{"formula": "bare (110) face of molybdenum", "case": "reaction [CH3S]* + Mo(CO)6 → [CH3S]Mo(CO)5* + CO at a full inhibitor layer of methanethiol (bound by MeSH → CH3S* + ½ H2; 7.8 per nm²), less one molecule per cell,, 1.54 nm² periodic slab model", "xc": "rev-vdW-DF2//r²SCAN+rVV10", "remark": "not checked against measurements", "ΔEr for forming the adsorbed products from the non-interacting reactants [eV]": 0.30}
{"formula": "*CH3Cl → *CH3 + *Cl over Ru(0001)", "xc": "r²SCAN+rVV10//rev-vdW-DF2", "remark": "not checked against measurements", "reaction energy with each species adsorbed separately [eV]": -2.19}